[transition-state theory on HSE06-D3(BJ)//r2SCAN+rVV10 with a CCSD(T) cluster correction] α-cristobalite SiO2(101) surface with 4.9 single silanol groups/nm², reaction O-Si(OEt)3* + N2H4 → O-Si(OEt)2(NHNH2)* + EtOH (co-reactant's ligand exchange; following O-H* + Si(OEt)4 → O-Si(OEt)3* + EtOH; the grafted Si is bonded to one O of the surface), slab area 1.63 nm² per cell (remark: r2SCAN+rVV10 missed its lab check on barriers; a higher saddle may lie on the way): log10(r/s⁻¹) per free site from the gas at 1 Torr and 100 °C = -8.3, log10(r/s⁻¹) per free site from the gas at 1 Torr and 200 °C = -6.4, log10(r/s⁻¹) per free site from the gas at 1 Torr and 300 °C = -5.2, log10(r/s⁻¹) per free site from the gas at 1 Torr and 400 °C = -4.4, log10(k/s⁻¹) from the adsorbed state at 100 °C = -7.9, log10(k/s⁻¹) from the adsorbed state at 200 °C = -3.9